Within hybrid DFT (HSE06), the point defect Rh_Si in 3C-SiC [#216] (3C polytype, charge 0, spin 1/2, about C3v symmetry, nucleus: C with 4 Si at 1.88 to 1.89 Å, 4.78 Å from the atom with the most spin, mean of 3 alike) is found to have a principal ¹³C hyperfine value (smallest in size) of 17.4 MHz, a principal ¹³C hyperfine value (middle in size) of 17.4 MHz, a principal ¹³C hyperfine value (largest in size) of 20.9 MHz and a core-polarization part of the isotropic ¹³C hyperfine coupling of -0.81 MHz.